First-principles data

C14H14Cl2CdN2O [P-1, no. 2]; DFT (LDA); calculated smallest direct gap: 2.010 eV
Sn2Zn3Se2Te3 [C2/m, no. 12]; PET-OMAD-S (machine-learned potential) (remark: without LO-TO splitting); top optical phonon: 150 cm⁻¹